First-principles data

When Al0.75Sc0.25N with 12.5% cation-site Hf doping compensated by 4.17% cation-site vacancies in the layered-hexagonal (h-BN-type) phase, layers held planar (cell and ions relaxed to zero stress, single Al28Sc12Hf6N48 SQS cell) is calculated with DFT (PBEsol) (remark: not checked against measurements), the a-axis lattice constant is 3.458 Å and the c is 4.332 Å.